Calculated properties

1. Sc2Se3 (space group Fddd), Hf on Sc's site, site 16g at 0.12 0.12 0.04: HSE06 (remark: further charges may be stable) (1+/0) defect level above the top of the valence band 1.44 eV, (1+/0) defect level below the bottom of the conduction band 0.02 eV
2. ε-AuSn₂, (100) surface plane, top layer Sn, then Sn and Au: r2SCAN electron work function 4.39 eV
3. Th3In5 (space group Cmcm), (001) surface, ending in In over 2 Th and, on the other side, ending in ThIn3 over In: r2SCAN mean specific surface energy 1.22 J m-2, average isotropic surface stress (positive = tensile) 1.8 N/m
4. niobium trisulfide-HP, (101) surface plane, top layer S, then a half layer of S and NbS: r2SCAN+rVV10 E_surf 0.40 J m-2
5. Ag2InAlO4 (space group P-3m1), Ho on Ag's site: r2SCAN with HSE06 band edges (remark: further charges may be stable) number of unpaired electrons outside 4f shells in charge state +2 0.00, number of unpaired electrons outside 4f shells in charge state +1 1
6. Pb₂Pt₃Se₂ (space group Cmcm, no. 63), (010) surface plane, top layer PtSe₂, then Pb: r2SCAN electron work function 4.45 eV
7. diamond cubic silicon, substitutional S (SSi): r2SCAN with HSE06 band edges (remark: further charges may be stable) (2+/1+) defect level above the top of the valence band 0.38 eV, (2+/1+) defect level below the bottom of the conduction band 0.76 eV, (1+/0) defect level above the top of the valence band 0.84 eV, (1+/0) defect level below the bottom of the conduction band 0.30 eV; vs experimental value: Si (Fd-3m): defect level below the conduction band 0.3 eV (for S, double donor), defect level below the conduction band 0.59 eV (for S, double donor, D+ to D2+, DLTS), defect level below the conduction band 0.3 eV (single crystal, for S, S0 level (neutral sulfur), donor, thermal emission activation energy, DLTS Arrhenius plot), defect level below the conduction band 0.11 eV (single crystal, for S, donor, neutral S center, infrared absorption)
8. Ag₃Br₈Pu (space group R3̄m, no. 166): r2SCAN+rVV10 D(EF) with spin-orbit interaction 0.65 per eV per atom
9. MgSO₄ (magnesium sulfate) (space group Pnma, no. 62), Mg vacancy (VMg), under the most favorable growth conditions for the defect: r2SCAN with HSE06 band edges midgap formation energy -0.69 eV
10. Br₂GdH (space group P6₃/mmc, no. 194): r2SCAN+rVV10 exfoliation energy per unit area 13.8 meV Å⁻², E_exf 45 meV/atom, monolayer ionization potential 7.18 eV, electron affinity of the monolayer 3.61 eV
11. ordered Si₀.₅Ge₀.₅, diffusion of interstitial Zr, ordered zinc-blende, q = +1, unpaired electrons: 3: r2SCAN (remark: If the spin changes on the way, to 1 unpaired electrons, the barrier in r2SCAN could be as low as 1.99 eV; If the spin changes on the way, to 1 unpaired electrons, the barrier in HSE06 could be as low as 2.05 eV) migration energy for three-dimensional diffusion 2.36 eV
12. HfNiCuSi2 (space group I-4m2), (103) surface, ending in Ni over Si and, on the other side, ending in Cu over Si: r2SCAN mean specific surface energy 1.70 J m-2, average isotropic surface stress (positive = tensile) 1.4 N/m